First-principles data

Q: What does HSE12 give for HfTiAsSb (P3m1) (P3m1 order with 38% unlike pairs)?
A: The calculated bandgap energy is 0.00 eV.

Q: What does DFT-LDA give for CoPdSn2 (No. 164)?
A: The calculated bandgap energy is 0.00 eV.

Q: What does HSE06 hybrid DFT give for a two-dimensional (2D) nanosheet of CrOCl (uniaxial ΔL/L_0 = -0.5% along the in-plane direction orthogonal to a shortest lattice vector)?
A: The calculated bandgap energy is 3.39 eV.

Q: What does DFT-LDA give for TiSi (No. 198) (keeping the MnSi lattice)?
A: The calculated bandgap energy is 0.00 eV.
In the lab, unstrained TiSi (Pnma) shows a band gap of 0 eV (metallic, no gap).

Q: What does HSE06+D3(BJ) give for hexagonal Sb2Te (P-3m1) (+4.5% shear strain between [11-20] and [1-100])?
A: The calculated bandgap energy is 0.00 eV.

Task: estimate the HSE12s result for ScAgIn2 (No. 225).
Answer: calculated bandgap energy 0.00 eV

Task: estimate the evGW@r²SCAN result for Li3SbO4 (No. 139).
Answer: calculated bandgap energy 4.86 eV

Q: What does r²SCANh give for Ga8N2AsP3Sb2 (No. 5)?
A: The calculated bandgap energy is 1.59 eV.